| Crystal | experiment | Method | Remark | Result |
|---|---|---|---|---|
| ZrRu (100) contact on ZnTe (110) | - | r²SCAN+rVV10 with HSE06 band edges | this method failed a lab check: a barrier's change between two metals on one substrate | n-type barrier height 1.52 eV; p-type barrier height 0.519 eV |
| ScGe2 (010) contact on rhombohedral GeTe (11-20) | - | r²SCAN+rVV10 with HSE06 band edges | this method failed a lab check: a barrier's change between two metals on one substrate | n-type barrier height 0.476 eV |
| Mg (10-10) contact on Ag2GeO3 (010) | - | r²SCAN+rVV10 with HSE06 band edges | this method failed a lab check: a barrier's change between two metals on one substrate | n-type barrier height -0.181 eV; p-type barrier height 1.42 eV |
| Rh (111)/YF3 (001) (β-YF3 structure) interface | - | r²SCAN+rVV10 with HSE06 band edges | - | n-type barrier height 4.69 eV |
| Pd(001) on SnO2(100) (rutile structure) | - | r²SCAN+rVV10 with HSE06 band edges | - | n-type barrier height 0.0861 eV |
| CuAl2 (110) contact on cubic ZrO2 (111) | - | r²SCAN+rVV10 with HSE06 band edges | this method failed a lab check: a barrier's change between two metals on one substrate | n-type barrier height 0.549 eV; p-type barrier height 4.45 eV |
| Im-3m Cr(110) on I-42d ZnGeAs2(101) | - | r²SCAN+rVV10 with HSE06 band edges | this method failed a lab check: a barrier's change between two metals on one substrate | n-type barrier height 0.465 eV; p-type barrier height 0.556 eV |
| HfSi2 on top of BeTe (001) | - | r²SCAN with HSE06 band edges | this method failed a lab check: a barrier's change between two contacts on one III–V crystal; this method failed a lab check: a barrier's change between two nitrides or other such compounds on Si or Ge | n-type barrier height 1.32 eV; p-type barrier height 1.09 eV |
| a-Si0.9B0.1O1.95–GaN interface | - | r²SCAN with hybrid band edges | a learned potential made the glass; this method failed a lab check: barrier for electrons | conduction band offset Ec(Si0.9B0.1O1.95) − Ec(GaN) 4.05 eV |
| hexagonal Co (0001) contact on InP (110) | Co on InP: Schottky barrier for electrons = 0.46 eV ((100) face, 300 K, n-type, chemically etched surface, I-V), Schottky barrier for holes = 0.78 eV ((100) face, 300 K, p-type, chemically etched surface, photoresponse) | r²SCAN+rVV10 with HSE06 band edges | this method failed a lab check: a barrier's change between two metals on one substrate | n-type barrier height 0.149 eV; p-type barrier height 1.23 eV |
| Pm-3n Mo3Si(100) on R-3 CaMgC2O6(10-14) | - | r²SCAN+rVV10 with HSE06 band edges | this method failed a lab check: a barrier's change between two metals on one substrate | n-type barrier height 2.69 eV; p-type barrier height 4.50 eV |
| PtSe2 (0001) contact on Ba2PbO4 (101) | - | r²SCAN+rVV10 with HSE06 band edges | this method failed a lab check: a barrier's change between two metals on one substrate | n-type barrier height 0.545 eV; p-type barrier height 1.86 eV |